DFT results

## pristine β-Si3N4(0001), etch step PF3(g) → F (on 1 Si) + PF2 (on 1 N and 1 Si) (PF3 breaking its P-F bond), cell area 1.50 nm²
r2SCAN+rVV10 results
remark: the saddle covers only a later part of the step; the surface is metastable, as it has a lower form; so low a frequency is only rough
transition-state imaginary frequency ν‡ (lower limit): 104 cm^-1

## hydroxylated m-HfO2(-111) surface with 2.3 nm⁻² terminal and 2.3 nm⁻² bridging OH, reaction O-H* + AlBr3 → O-AlBr2* + HBr (first ligand exchange), cell area 1.31 nm²
r2SCAN+rVV10 results
remark: other bonds change too; the saddle covers only part of the step; the saddle may be that of another motion; so low a frequency is only rough
transition-state ν_imag (lower bound): 36 cm^-1